Task: estimate the DFT-r2SCAN result for RaBaAlNbO6 (#216).
Answer: rigidity modulus 97 GPa and Young's modulus 246 GPa

Q: What does DFT-r2SCAN give for a (011)-oriented surface of SrNd3Os4Si12 (#44)?
A: The specific surface energy is 1.46 J/m^2.

Task: estimate the DFT-r2SCAN result for Ta3Nb5GaGe7As8 (#6).
Answer: cell volume per atom 16.9 Å3/atom

Q: What does DFT-PBEsol give for Zr4SnB2N2 (#186)?
A: The theoretical energy gap is 0.00 eV.

Task: estimate the the study of adsorption in HSE06+D4 (starting from r²SCAN's structures) result for a (100)-oriented surface of KTa2Mo2Si8N16 (#38).
Answer: HSE06-D4 Ead of O 2.97 eV

Q: What does DFT-HSE06 give for RbBaCuSnSe4 (#82)?
A: The theoretical direct band gap is 1.60 eV, the theoretical band gap including spin-orbit coupling is 1.59 eV, the ρ_calc is 4.91 g cm⁻³ and the energy relative to competing phases is 54 meV atom⁻¹.

Task: estimate the Boltzmann equation in the hybrid HSE06 result for Os3As2S4 (P21/c) (temperature: 300).
Answer: orientationally averaged κph at T = 300 K from the BTE with HSE06 force constants 29.74 W/mK, lowest principal lattice thermal conductivity (LTC) at 300 K from an HSE06 phonon BTE calculation 27.19 W/mK, κph anisotropy ratio (max/min, 300 K, HSE06-BTE) 1.16, mean ratio of phonon linewidth to phonon frequency at 300 K from the Boltzmann equation with HSE06 force constants 0.30 % and off-diagonal share of the lattice thermal conductivity at 300 K in an HSE06 BTE calculation 0.47 %

Task: estimate the r²SCAN+U ΔSCF, scaled to measurement result for RbBa2Sr2Ca2H5S4 (#68).
Answer: estimated E_abs (Ce³⁺, lowest 4f→5d) 2.07 eV

Q: What does DFT-r2SCAN give for rhombohedral PbZrO3 (#161)?
A: The ρ_calc is 7.89 g cm⁻³, the energy relative to competing phases is 33 meV atom⁻¹ and the cohesive energy (E_coh) is 6.12 eV per atom.
When PbZrO3 (Pbam) is measured, the density is 8.3 g/cm³.

Q: What does RPBE give for the (001) surface of LuHf2IrGeAs (Pmmn)?
A: The RPBE-calculated adsorption energy E_ads for CO is -0.50 eV.

Q: What does DFT-r2SCAN give for Ti2BN (#141)?
A: The cell volume per atom is 10.1 Å3/atom.

Task: estimate the DFT-r2SCAN result for a (10-14)-oriented surface of Hf2CN (#166).
Answer: H2 adsorption energy ΔE_ads in the molecular state from r2SCAN -0.14 eV

Task: estimate the HSEsol result for CuMgBeAlS4 (#7).
Answer: theoretical energy gap 4.04 eV

Task: estimate the the study of a defect in HSE06 (with r²SCAN+rVV10's lattice and size correction) result for a H interstitial in CaHgMo2O8 (#82).
Answer: HSE06 formation energy of H_i⁺ at the VBM (H2 gas reference) -2.06 eV

Task: estimate the DFT-r2SCAN result for a (112)-oriented surface of Ti2RuIr2Ge2 (#122) (remark: may be polar).
Answer: specific surface energy 2.16 J/m^2

Task: estimate the the study of doping limits (r²SCAN, against HSE06's band edges) result for NdCdAsO (#166).
Answer: p-type pinning energy relative to the VBM -0.69 eV

Task: estimate the DFT-HSE06 result for Cu2O3 (#167).
Answer: theoretical direct band gap 2.24 eV, ρ_calc 6.24 g cm⁻³ and energy relative to competing phases 316 meV atom⁻¹

Q: What does DFT-r2SCAN give for IrPb (#194)?
A: The ρ_calc is 15.76 g cm⁻³, the energy relative to competing phases is 202 meV atom⁻¹, the cohesive energy (E_coh) is 4.75 eV per atom and the density of states at the Fermi level is 0.43 per eV per atom.

Task: estimate the G0W0@r²SCAN (with r²SCAN's spin-orbit coupling added) result for AgAu2Al3O6 (C2/m).
Answer: theoretical G0W0+SOC direct band gap 2.38 eV and theoretical minimum direct gap minus fundamental gap from G0W0 with spin-orbit coupling 0.10 eV

Q: What does r²SCAN+U give for SrNi5Co2O14 (#2)?
A: The bulk modulus B is 76 GPa.

Q: What does DFT-r2SCAN give for Ni3Pt11 (#10)?
A: The ρ_calc is 18.92 g cm⁻³, the energy relative to competing phases is 17 meV atom⁻¹, the cohesive energy (E_coh) is 5.53 eV per atom and the density of states at the Fermi level is 0.92 per eV per atom.

Q: What does band alignment in G0W0 (on r²SCAN's bands) give for a (010)-oriented surface of CsMgScSe2S (#63)?
A: The E_vac − E_VBM (G0W0, lowest-energy surface) is 4.39 eV and the G0W0 electron affinity is 0.70 eV.

Q: What does r²SCAN+rVV10 give for MgTe (#194)?
A: The ρ_calc is 4.85 g cm⁻³ and the cohesive energy (E_coh) is 3.14 eV per atom.
As measured, MgTe (phase not stated) has a cohesive energy of 132 kcal/mol, or 2.86 eV per atom (four-coordinate structure). As measured, MgTe (wurtzite, P63mc) has a density of 3.85 g/cm³.

Task: estimate the r²SCAN+U result for K3MoO5 (#186).
Answer: ρ_calc 2.77 g cm⁻³ and energy relative to competing phases 70 meV atom⁻¹

Task: estimate the DFT-r2SCAN result for Nb2FeAl3 (P63/mmc).
Answer: ΔEf -0.41 eV per atom

Task: estimate the r²SCAN+rVV10 result for CsCuZrTe3 (Cmcm).
Answer: net magnetization 0.00 Bohr magnetons per atom

Q: What does r²SCAN+rVV10 give for the (11-1) surface of In31Bi29O (Cm)?
A: The specific surface energy is 0.44 J/m^2.

Task: estimate the DFT-r2SCAN result for a neutral Mn vacancy in Er2MnN3 (#71) (remark: 4f moments left out).
Answer: total magnetic moment change ΔM upon vacancy formation 6.21 μ_B

Task: estimate the r²SCAN+U result for Sr2NiNbO6 (#87) (remark: the magnetic order is undecided).
Answer: maximum local magnetic moment 1.11 μ_B, net magnetization 0.10 T, abs((N_↑ − N_↓)/(N_↑ + N_↓)) at EF 100 % and min(E_non-FM) − EFM 0.0 meV per magnetic atom

Q: What does r²SCAN+rVV10 give for Ba3GeO (Im-3)?
A: The cell volume per atom is 30.6 Å3/atom.

Task: estimate the DFT-r2SCAN result for a neutral In vacancy in KInH4 (#62).
Answer: total magnetic moment change ΔM upon vacancy formation 1 μ_B

Q: What does r²SCAN+rVV10 give for InGaSb2 (Pmc21)?
A: The bulk modulus B is 50 GPa.